- BiBrPo in P3m1, no. 156: optB88-vdW hole eff. mass (directional harmonic avg.) 0.462 mₑ
- Ga2SSe in P2/m, no. 10, uniaxial strain ∥ [010]: +1%: DFT (PBEsol) hole eff. mass (directional harmonic avg.) 0.557 mₑ, strain energy Es 0.493 meV/atom, tension-positive uniaxial stress 0.779 GPa
- AsBiPbSe5 in P-1, no. 2: AM05 hole eff. mass (directional harmonic avg.) 0.724 mₑ
- C8H5ClN4 in P-1, no. 2, pressurized to 1.5 GPa: DFT (LDA) hole eff. mass (directional harmonic avg.) 2.094 mₑ
- La2NbO8Ta in C2, no. 5, biaxial ε∥ = -1.6%, (100) plane: SCAN (remark: doubtful) hole eff. mass (directional harmonic avg.) 2.161 mₑ
- Hg6S3Se2Te, sheet, +2.4% in-plane biaxial strain: SCAN hole eff. mass (directional harmonic avg.) 0.246 mₑ
- C2I4O2Pt2 in C2/c, no. 15: r2SCAN+D3(BJ) (remark: doubtful) hole eff. mass (directional harmonic avg.) 1.897 mₑ
- Ag2Br2HgI2 in P1, no. 1: DFT (r2SCAN) hole eff. mass (directional harmonic avg.) 0.633 mₑ, GH 4.10 GPa, Young's modulus (Voigt–Reuss–Hill average) 11.21 GPa, polycrystalline Poisson's ratio ν (Hill average) 0.368, longitudinal wave velocity of the polycrystalline aggregate 1.873 km/s